Calculated properties

tetragonal BaFeSi₃ (I4mm, tetragonal), (100) surface, film thickness 6.4 Å; HISS; density of states within about 0.2 eV of the Fermi level 0.187 states/eV per atom; spin polarisation near the Fermi level 6.62 %; largest spin moment on one atom 2.851 μB
Cd2SeTe (P4/nmm), (100) surface, 6.2 Å film; DFT-HSE06 (remark: doubtful); density of states within about 0.2 eV of the Fermi level 0.133 states/eV per atom